Compound	Space group	Case	Functional	Adsorption energy of F by HSE06 [eV]
ZnHfO3	R-3	(0001) surface	the study of adsorption in HSE06 (starting from r2SCAN's structures)	2.57